First-principles data

formula  symmetry  system  theory  remark  result
alpha-ThSi2-type LaSi$_{2}$  -  -  DFT (PBE)  -  DOS within ~0.2 eV of E$_{F}$ 0.501 states/eV per atom
TiMoN$_{2}$  #25  V$_{\mathrm{N}}^{0}$ defect (next to 4 Mo and 2 Ti), relative to the pure elements, supercell of 32 atoms  DFT-LDA  doubtful: it includes the strain energy of another functional's geometry  formation energy E$_{f}$ 4.65 eV
PtGa  #198  (001) surface, 5.0-Å-thick slab  DFT (PBEsol)  -  E$_{vac}$ − E$_{F}$ 4.88 eV
ZnSiPAs  #9  (010) surface, 7.7-Å-thick slab  HSE06@PBE  -  IP 5.73 eV